DFT-PBEsol run on uncovered (0001) face of ruthenium, band of the Ru-O stretch of O bonded to Mo and Ru (the lower in wavenumber of 2 such; one mode per cell) at the reacting site before the step MoO2Cl* → MoO2* + Cl* (earlier: MoO2Cl2 dissociates at its bond to Cl), 1.0 nm² surface cell (remark: not checked against measurements) finished: infrared intensity (per cell, field normal to the surface) = 4.6 km/mol
DD-PBE0 on HSE06 geometries run on HZO (space group No. 7), complex of a hydrogen interstitial defect and a substitutional aluminum impurity at the hafnium site (H_i–Al_Hf), polar orthorhombic phase, Hf and Zr in alternate (001) planes, charge -1, spin 1/2, about C1 symmetry, nucleus: Zr with 7 O at 2.07 to 2.25 Å, 3.54 Å from the atom with the most spin (remark: hardly checked against measurements for such a metal; this charge is never the stable one; the orbital term is left out, and may be large; the isotropic part lacks core polarization) finished: axial ⁹¹Zr hyperfine coupling b (A∥ = a + 2b) = 1.32 MHz
DD-PBE0 + transition-state theory with r2SCAN prefactors run on F on O's site in amorphous In-Ga-Zn oxide (In:Ga:Zn = 5:1:3), mean over sites (remark: a learned potential made the glass; not checked against measurements; a lower hop is often missed; one hop doesn't show how mobile it is) finished: log10 of the lowest-barrier hop's rate per second (charge +1, F moves to another place, at 100 °C) = -6.6, log10 of the lowest-barrier hop's rate per second (charge +1, F moves to another place, at 250 °C) = -1.0, log10 of the lowest-barrier hop's rate per second (charge +1, F moves to another place, at 400 °C) = 2.2
HSE06 on r2SCAN geometries run on aluminum nitride (space group No. 186), C substituting for Al at an a-type threading edge dislocation (TED), Burgers vector 1/3⟨11-20⟩, line along [0001], glide plane (1-100), core structure: 4 ring, one defect per 10.0 Å of line (remark: the same calculation in r2SCAN missed its lab check in Si; the clean core has a lower form, which was corrected for; the core shifts or is rebuilt, so it depends on the defects' spacing) finished: binding energy to the dislocation (positive if they attract, charge +1) = 5.22 eV, binding energy to the dislocation (positive if they attract, charge 0) = 5.63 eV
r2SCAN+rVV10 + harmonic transition-state theory on rescaled rev-vdW-DF2 geometries and vibrations run on outward diffusion of O at the ferromagnetic Co(0001) surface, the most weakly bound atom of an adsorbed layer of 4.2 O atoms/nm² (2 per cell), with the others left on the surface, from its most stable site 2.15 to 4.3 Å deep to that up to 2.15 Å deep (remark: not checked against measurements; a lower route may have been missed) finished: log10 of the rate constant in s⁻¹ (200 °C) = -3.1, log10 of the rate constant in s⁻¹ (300 °C) = -0.3, log10 of the rate constant in s⁻¹ (400 °C) = 1.6
rev-vdW-DF2 run on reaction Rh(acac)(cod)* + O* → Rh(cod)* + CH3C(O)2CHC(CH3)O* on Rh(111) precovered with 7.6 O per nm², 1.57 nm² cell, acac: acetylacetonate, cod: 1,5-cyclooctadiene (remark: the layer has a lower arrangement that the search missed; the barrier may be too high, as the path starts above the reactants' lowest state; the layer rearranges into a higher form than its reference, and a lower one may exist; the search may have missed a lower arrangement of the layer; the barrier may be too low, as DFT didn't follow the whole path; DFT didn't follow the whole path) finished: Rh-O distance in the transition state (breaking bond) = 2.09 Å, C-O distance in the transition state (forming bond) = 2.25 Å, magnitude of the transition state's imaginary frequency (rigid slab) = 255 cm-1, net Bader charge on the adsorbate in the transition state = -0.50 e, zero-point correction to the forward barrier = -0.03 eV
rev-vdW-DF2 run on uncovered (110) face of molybdenum, band of the antisymmetric deformation of CH3 bonded to In and Mo (the lower in wavenumber of 2 such; one mode per cell) at the reacting site after the step InMe3 → InMe2* + Me*, 1.1 nm² surface cell (remark: such values missed their lab check in r2SCAN+rVV10; the product may have lower forms) finished: harmonic wavenumber = 1256 cm-1
DFT-r2SCAN run on polar orthorhombic (Pca21) ZrO2 with Sr on 6.25% of the cation sites and Mo on 6.25% of the cation sites, zero stress, single Zr28Sr2Mo2O64 SQS, homogeneous polarization switching via Pbcm, O ions crossing the cation planes (remark: not checked against measurements) finished: energy of the reversed state relative to the start, with the dopants left in place = 2.7 meV per formula unit, spontaneous polarization (half the charge switched along c) = 78.8 μC/cm²
HSE06 ΔSCF on r2SCAN+rVV10 geometries run on fluorinated (-111) surface of monoclinic HfO2 with 18.3 F atoms per nm², Cl atom (bonded to Ti; one of 3 alike) of intact adsorbed TiCl4, adsorption density 0.76 nm⁻² (remark: not checked against measurements; the surface is metastable, as it has a lower form; partly dissociated, with a bond stretched by over 18%; a bond of the surface opens) finished: core-level Cl 2p3/2 binding-energy shift (relative to Cl bonded to Ti in gaseous TiCl4) = -1.05 eV
DFT (LDA) run on rock salt AlN with Be on 8.33% of the cation sites and Ti on 8.33% of the cation sites, stress-free, one quasi-random Al40Be4Ti4N48 cell (remark: the same calculation in r2SCAN+rVV10 missed its lab check) finished: energy relative to the wurtzite phase = 147.4 meV per formula unit
PBEsol ΔSCF on r2SCAN geometries run on beta-gallia, complex of a native gallium interstitial and a substitutional indium impurity at the gallium site (Ga_i–In_Ga), charge +3, on the Ga site with 4 O at 1.84 to 1.87 Å and the Ga site with 6 O at 1.94 to 2.07 Å, atom: In with 6 O at 2.08 to 2.22 Å, part of the defect (remark: such values missed their lab check, which had only other elements) finished: core-level In 3d binding-energy shift (relative to In on Ga's site at charge 0) = 1.14 eV
optB88-vdW//rev-vdW-DF2 run on reaction Cu(hfac)(vtms)* → Cu(CF3C(O)CC(CF3)O)(vtms)* + H* on Al-terminated θ-CuAl2(001) precovered with 1.6 hfac per nm², 1.83 nm² cell, hfac: hexafluoroacetylacetonate, vtms: vinyltrimethylsilane, SiC5H12 (remark: the same calculation in rev-vdW-DF2 missed its lab check on clean surfaces' barriers; the surface itself rearranges; the layer rearranges into a higher form than its reference, and a lower one may exist) finished: activation barrier from the adsorbed reactant = 2.36 eV, energy of the transition state relative to the gas-phase reactant = -0.63 eV
DFT-r2SCAN run on titanium monosilicide (space group No. 62), argon interstitial defect (Ar_i), in a 1 bar argon atmosphere, barring compound formation (remark: not checked against measurements; the small cell strains the interstitial, raising its energy) finished: log10 of the solubility in Ar atoms per host atom (100 °C) = -147.4, log10 of the solubility in Ar atoms per host atom (400 °C) = -85.0, log10 of the solubility in Ar atoms per host atom (800 °C) = -56.0
r2SCAN on HSE06 geometries run on hafnium orthosilicate (space group No. 141), complex of a substitutional titanium impurity at the hafnium site and a substitutional aluminum impurity at the silicon site (Ti_Hf–Al_Si), charge 0, spin 1/2, about Cs symmetry, nucleus: Si with 4 O at 1.61 to 1.64 Å, 3.88 Å from the atom with the most spin finished: net spin on the atom (in its Voronoi cell) = 0.000 electrons
B3LYP-D4/C-PCM run on H3PO4-assisted hydrolysis of the Si–O bond in the SiO2 cluster model Si(OSiH3)2Cl-OSiH3 in aqueous solution, associative pathway, 3 additional explicit waters, etchant concentration 1 mol/L (remark: this method missed its lab check; a structure keeps a stray imaginary mode) finished: Gibbs energy rise at 25 °C (between the two points that set ωB97M-V's barrier) = 74.3 kJ/mol
RPBE on rescaled r2SCAN geometries run on purple gold (space group No. 225), freestanding 1.06-nm-thick (110)-oriented thin film, 5 atomic layers thick, [1-10] transport direction, T = 300 K (remark: not checked against measurements) finished: ballistic conductance per width = 9.13 G₀/nm, ballistic conductance per cross-sectional area = 0.657 ×10¹⁵ S/m², ratio to the bulk's ballistic conductance per area = 0.940, ratio to the bulk's conductivity (at the same constant relaxation time) = 0.729
HSE06 (partly with r2SCAN force constants) + T-matrix and Boltzmann transport run on indium gallium zinc oxide (space group No. 160), substitutional platinum impurity at the gallium site (Pt_Ga), ordered structure, neutral charge state, 2S = 1, defect density 1×10²⁰ cm⁻³, orientationally averaged (remark: the same calculation in r2SCAN missed its lab check; leaves out scattering by the defect's spin or reorientation; the real, disordered material conducts heat much less well) finished: lattice thermal conductivity at 300 K (with only the defect's mass change) = 20.7 W/(m K), lattice thermal conductivity at 300 K (with only the defect's force-constant change) = 20.0 W/(m K)
DFT-PBEsol run on iridium (space group No. 225), Ag randomly substituted for Ir, N_defects/N_sites = 12.0/100 finished: typical distance from Ag to the nearest Ag = 2.71 Å, typical distance from Ag to the nearest Ir = 2.73 Å, typical distance from Ir to the nearest Ir = 2.66 Å
DFT-HSE06 run on α-gallium(III) nitride, substitutional silver impurity at the gallium site (Ag_Ga), charge 0, spin 1, about Cs symmetry, nucleus: Ga with 4 N at 1.92 to 1.95 Å, 3.85 Å from the atom with the most spin, mean of 2 alike (remark: the isotropic part lacks core polarization) finished: principal ⁶⁹Ga hyperfine value (smallest in size) = -7.97 MHz, principal ⁶⁹Ga hyperfine value (middle in size) = -10.5 MHz, principal ⁶⁹Ga hyperfine value (largest in size) = -11.9 MHz
DFT-r2SCAN run on excess boron atom in a-WN, in one cell, at the highest saddle of the easiest endless path, with nearby atoms N 1.48, N 1.50, W 2.14, W 2.31, W 2.60 Å away (remark: a learned potential made the glass) finished: Bader charge of B = 1.43 e, rough partial volume of B = 5.9 Å³, largest displacement of a host atom (one of N) = 0.29 Å
DFT-HSE06 run on AlGa3P4 (space group No. 215), substitutional germanium impurity at the aluminum site (Ge_Al), atomically ordered alloy (remark: a less sure level; may be too deep; this method missed its lab check) finished: transition level above valence band (+1/0) = 2.19 eV, transition level below conduction band (+1/0) = 0.09 eV
HSE06 on r2SCAN geometries run on amorphous In-Ga oxide (In:Ga = 1:2), O atom (bonded to 2 In and 1 Ga; 2.63 Å from the defect) at an O vacancy (charge +2; the missing O was bonded to 1 In and 2 Ga; nearest metals Ga at 1.8 Å, In at 2.1 Å, Ga at 2.6 Å, Ga at 3.2 Å and In at 3.3 Å) (remark: such values missed their lab check; a learned potential made the glass; includes a lasting rearrangement of the glass) finished: quadrupole coupling C_Q of ¹⁷O = 4.81 MHz
DFT-HSE06 run on V_O+H near the SiO2/relaxed Si0.25Ge0.75(001) interface, 0.0 Å from interface 1 on the amorphous SiO2 side (remark: one site in one model; this method missed its lab check) finished: transition level above valence band of Si0.25Ge0.75 (+1/-1) = 0.32 eV
binary-encounter-Bethe (BEB) theory on Hartree-Fock orbitals with an ωB97M-V threshold run on gaseous GeH2(vinyl), name: dihydrido(vinyl)germanium (remark: this method missed its lab check) finished: peak total electron-impact ionization cross section = 9.23 Å²
optB88-vdW//rev-vdW-DF2 run on SiHI2 on Ni-terminated δ-Ni2Si(100) (b < a < c setting) with 2.9 CH2CHCH2 nm⁻² preadsorbed, supercell area of 1.05 nm² (remark: the same calculation in rev-vdW-DF2 missed its lab check on clean surfaces; the layer rearranges into a higher form than its reference, and a lower one may exist; an adsorbed state may be short-lived) finished: change in adsorption energy from the clean surface (positive if weaker) = 1.00 eV
r2SCAN with HSE06 band edges run on Al3GaP4 (space group No. 215), platinum interstitial defect (Pt_i), atomically ordered alloy (remark: a lower state may be missing; a charge may not be stable) finished: highest stable charge = 2 e
r2SCAN+rVV10 run on α-cristobalite SiO2(101) with single silanols (one OH per surface Si) at 4.9 per nm², reaction O-Cu(hfac)* + HCOOH → O-Cu(O2CH)* + Hhfac (co-reactant's ligand exchange; following O-H* + Cu(hfac)2 → O-Cu(hfac)* + Hhfac; the grafted Cu is bonded to one O of the surface), 1.63 nm² supercell finished: length of the new Cu-O bond in the product = 1.84 Å
HSE06 (partly with r2SCAN force constants) + T-matrix run on rutile stannic oxide, copper interstitial defect (Cu_i), charge state +2, 1 unpaired electron (remark: not checked against measurements; the defect's scattering is probably a little low; a charged defect's resonance can depend on the cell's size; leaves out scattering by the defect's spin or reorientation) finished: lowest resonant phonon-scattering frequency (sharp or broad, from the scattering phase shifts) = 2.3 THz
r2SCAN+rVV10 run on Ba-doped tetragonal (P42/nmc) Hf0.5Zr0.5O2 with Ba on 6.25% of cation sites and compensating vacancies on 3.12% of O sites, in-plane lattice fixed to the polar phase's (111) plane at +2% biaxial strain, most stable orientation of this phase, one Hf15Zr15Ba2O62 special quasirandom structure (remark: the tetragonal cell is distorted, and is tetragonal only on average) finished: mean in-plane stress (positive if tensile) = 4.9 GPa
r2SCAN+rVV10 run on F-terminated amorphous Al2O3 (7.2 F nm⁻²), O atom (bonded to C) of intact adsorbed CO2, adsorption density 0.90 nm⁻² (remark: one small patch, and a learned potential made the glass; the surface is metastable, as it has a lower form) finished: bond length O-C = 1.14 Å, height above the adsorbate-free surface's top heavy atom = 1.7 Å
DFT-HSE06 run on Zn7MgSe8 (space group No. 216), substitutional tin impurity at the selenium site (Sn_Se), ordered alloy, 16e site, CN = 4 (Zn), mean bond 2.47 Å finished: distance from the Sn atom to its nearest neighbour, Se (charge +4) = 2.73 Å, displacement of the Sn atom from the lattice site (charge +4) = 1.76 Å, distance from the Sn atom to its nearest neighbour, Zn (charge +1) = 2.77 Å, displacement of the Sn atom from the lattice site (charge +1) = 0.01 Å, distance from the Sn atom to its nearest neighbour, Zn (charge 0) = 2.53 Å, displacement of the Sn atom from the lattice site (charge 0) = 0.08 Å
r2SCAN ΔSCF on HSE06 geometries run on orthorhombic Hf0.5Zr0.5O2(100) on amorphous SiO2, O atom (bonded to 2 Zr at 2.11 to 2.24 Å and 2 Hf at 2.15 to 2.17 Å; 2.5 Å from the defect's centre; 5.2 Å into the orthorhombic Hf0.5Zr0.5O2 from the interface) at an O vacancy (charge -2; 4.5 Å into the orthorhombic Hf0.5Zr0.5O2 from the interface) in a stack (remark: atoms' shifts narrowly missed their lab check; one small model of the interface; the alloy is an ordered stand-in) finished: core-level O 1s binding-energy shift (relative to the mean line inside the orthorhombic Hf0.5Zr0.5O2 without the defect) = 0.16 eV